Ru2LaGeSi in I4mm / HSE06 / N(E) within ~0.2 eV of E_F: 0.319 states/eV per atom
SnHfTe4 in C2/m / r2SCAN (remark: doubtful) / N(E) within ~0.2 eV of E_F: 0.374 states/eV per atom
In3P2As in P-3m1, +1% uniaxial strain along [0001], other dimensions held / PBEsol / N(E) within ~0.2 eV of E_F: 0.478 states/eV per atom / direction-averaged ω_p: 6.183 eV / in-plane Drude plasma frequency: 6.200 eV / c-axis Drude plasma frequency: 6.149 eV / orientation-averaged ρλ product: 10.91 10⁻¹⁶ Ω m² / ρλ figure of merit for basal-plane transport: 11.01 10⁻¹⁶ Ω m²
ordered Hf0.5Zr0.5S2 in C2/c / r²SCAN+rVV10 / heat of formation: -1.9 eV/atom
AlV3Nb2 in R-3m, biaxially strained by +1.2% in the (11-20) plane / PBEsol (remark: without LO-TO splitting) / highest optical phonon frequency at Γ: 442 cm⁻¹
Nb3V2Cr in Cmmm, +2.4% biaxial strain in the (001) plane / PBEsol (remark: without LO-TO splitting) / highest optical phonon frequency at Γ: 262 cm⁻¹
GaRh4Y2B3C2 in Amm2 / PBEsol / heat of formation: -0.5 eV/atom
ZnZrSc4 in P4/mmm / PBEsol / V/N: 22 Å^3/atom
wakefieldite (yttrium vanadate), biaxially strained by -3% in the (001) plane / r2SCAN / strain component in the direction normal to (001): 1.924 %
ordered AgIn0.5Al0.5Se2 in I-4 / PBEsol / computed energy gap: 0.4 eV
Hf3Se in Cmcm / optPBE-vdW / heat of formation: -0.5 eV/atom
Ba3Ti2S6 in I4/mmm / optB88-vdW / net magnetic moment μ: 0.1 μB/atom